Computed values

At the r²SCAN level, La3RhAg2In3 (10-10) [P-62m] (6.5 Å film) shows an average nearest-neighbor distance of 2.818 angstrom, a distance between the top and bottom atomic planes of the slab of 4.990 angstrom and a shortest interatomic distance d_min of 2.650 angstrom.
According to r²SCAN, TaPd2 (001) [I4/mmm] (4.2 Å film) has an average nearest-neighbor distance of 2.769 angstrom, a distance between the top and bottom atomic planes of the slab of 2.855 angstrom and a shortest interatomic distance d_min of 2.769 angstrom.
At the r²SCAN level, La4Cu2O (100) [I4/mmm] (9.8 Å film) shows an average nearest-neighbor distance of 2.639 angstrom, a distance between the top and bottom atomic planes of the slab of 8.806 angstrom and a shortest interatomic distance d_min of 2.431 angstrom.
According to r²SCAN, LaInO (100) [P4/nmm] (10.1 Å film) has an average nearest-neighbor distance of 2.517 angstrom, a distance between the top and bottom atomic planes of the slab of 8.273 angstrom and a shortest interatomic distance d_min of 2.245 angstrom.
At the r²SCAN level, TiVN (100) [P4/nmm] (7.5 Å film) shows an average nearest-neighbor distance of 1.981 angstrom, a distance between the top and bottom atomic planes of the slab of 6.128 angstrom and a shortest interatomic distance d_min of 1.889 angstrom.
According to HSE, the (100) surface of InAl4P5 [I-4] (13.1 Å film) has an average nearest-neighbor distance of 2.383 angstrom, a distance between the top and bottom atomic planes of the slab of 12.29 angstrom and a shortest interatomic distance d_min of 2.331 angstrom.
At the GGA-PBEsol level, chromium(III) nitride (11-20) [P6_3/mmc] (5.3 Å film) shows an average nearest-neighbor distance of 1.884 angstrom, a distance between the top and bottom atomic planes of the slab of 4.027 angstrom and a shortest interatomic distance d_min of 1.860 angstrom.
At the GGA-PBEsol level, FeNiB2 (010) [P2_1/m] (7.5 Å film) shows an average nearest-neighbor distance of 1.924 angstrom, a distance between the top and bottom atomic planes of the slab of 5.939 angstrom and a shortest interatomic distance d_min of 1.764 angstrom.
At the GGA-PBEsol level, the (010) surface of Pd2Au3Sn2 [C2/m] (5.2 Å film) shows an average nearest-neighbor distance of 2.728 angstrom, a distance between the top and bottom atomic planes of the slab of 3.440 angstrom and a shortest interatomic distance d_min of 2.670 angstrom.
At the GGA-PBEsol level, a (001)-oriented slab of Ti2NbGe6 (about 14 Å thick ({0001} on the underlying hexagonal axes), with Hf for the outermost Ti) shows an average nearest-neighbor distance of 2.674 angstrom, an out-of-plane distance between the outermost atoms of 11.44 angstrom and a d_NN between a substituted site and the rest of the film of 2.710 angstrom.
According to HSE, potassium cyanide (001) [Pmmn] (21.1 Å film) has an average nearest-neighbor distance of 1.720 angstrom, a distance between the top and bottom atomic planes of the slab of 19.47 angstrom and a shortest interatomic distance d_min of 1.166 angstrom.
At the GGA-PBEsol level, the (110) surface of MnFeAl2 [Fm-3m] (8.2 Å film) shows an average nearest-neighbor distance of 2.515 angstrom, a distance between the top and bottom atomic planes of the slab of 6.766 angstrom and a shortest interatomic distance d_min of 2.500 angstrom.